{"formula": "antipolar o-HfO₂ (010) film (Pbca, freestanding, 6 cation layers thick)", "case": "Miller indices referred to a 10.0 × 5.2 × 5.0 Å cell, under +1.5% biaxial strain, clean surfaces", "xc": "r2SCAN+rVV10", "remark": "not checked against measurements", "σxx of the identically strained bulk (x ∥ 5.12 Å in-plane lattice vector, tensile > 0) [GPa]": 6.83, "normal stress in the film plane at 90° to the 5.12 Å cell edge for bulk material under identical strain (compression negative) [GPa]": 6.29, "magnitude of the in-plane shear stress along the 5.12 Å cell edge in the bulk crystal at the same strain [GPa]": 0.00, "diagonal component of the surface stress tensor along the 5.12 Å cell edge (tension positive) [N/m]": -5.13, "surface stress perpendicular to the 5.12 Å cell edge (tensile positive) [N/m]": -3.51, "surface shear stress magnitude along the 5.12 Å cell vector [N/m]": 1.45}